Computed values

* bare NiAl(110), ordered monolayer of the carboxylic acid C7H6O2 (R-COOH → RCOO* + ½ H2, R = phenyl), 3.46 molecules per nm², 2 per cell: BEEF-vdW on rev-vdW-DF2 geometries (remark: this kind of calculation missed its lab check; such changes were mostly too negative) Φ_coated − Φ_uncoated -1.82 eV
* pristine Pt(111), ordered monolayer of the carboxylic acid C8H8O2 (R-COOH → RCOO* + ½ H2, R = benzyl), packing density 5 molecules/nm², 2 per supercell: BEEF-vdW on rev-vdW-DF2 geometries (remark: this kind of calculation missed its lab check; such changes were mostly too negative) Φ_coated − Φ_uncoated -1.77 eV
* bare RuAl(110) surface, ordered monolayer of the thiol C12H10S (R-SH → RS* + ½ H2, R = biphenyl-4-yl), packing density 3.99 molecules/nm², 2 per supercell: optB88-vdW on rev-vdW-DF2 geometries (remark: this kind of calculation missed its lab check; r2SCAN+rVV10's magnetism here may be an artefact; such changes were mostly too negative; noisy by about 0.05 eV) Φ_coated − Φ_uncoated -1.19 eV
* bare Ta(110), ordered monolayer of the phosphonic acid C11H23O3P (R-PO(OH)2 → RPO3H* + ½ H2, R = undec-10-enyl), 4.35 molecules per nm², 1 per cell: BEEF-vdW on rev-vdW-DF2 geometries (remark: this kind of calculation missed its lab check; such changes were mostly too negative) Φ_coated − Φ_uncoated -2.14 eV
* bare TiN(100) surface, ordered monolayer of the sulfonic acid C6H6O3S (R-SO3H → RSO3* + ½ H2, R = phenyl), packing density 3.74 molecules/nm², 1 per supercell: BEEF-vdW on rev-vdW-DF2 geometries (remark: this kind of calculation missed its lab check; such changes were mostly too negative) Φ_coated − Φ_uncoated 0.59 eV
* bare Al(111), ordered monolayer of the phosphonic acid C4H11O3P (R-PO(OH)2 → RPO3H* + ½ H2, R = butyl), 3.63 molecules per nm², 1 per cell: rev-vdW-DF2 (remark: this kind of calculation missed its lab check; such changes were mostly too negative; a thicker slab binds a little more weakly) Φ_coated − Φ_uncoated -1.71 eV
* pristine Re(0001), ordered monolayer of the phosphonic acid C12H27O3P (R-PO(OH)2 → RPO3H* + ½ H2, R = dodecyl), packing density 5.08 molecules/nm², 1 per supercell: BEEF-vdW on rev-vdW-DF2 geometries (remark: this kind of calculation missed its lab check; such changes were mostly too negative) Φ_coated − Φ_uncoated -2.58 eV
* Al2O3(1-102) (α phase, clean surface), ordered monolayer of the carboxylic acid C7H6O2 (R-COOH → RCOO* + H*, R = phenyl, H* on a surface anion), packing density 2.74 molecules/nm², 2 per supercell: r2SCAN+rVV10 on rev-vdW-DF2 geometries (remark: this kind of calculation missed its lab check; such changes were mostly too negative) WF shift vs. uncoated substrate (flat-band vacuum-level step) -1.09 eV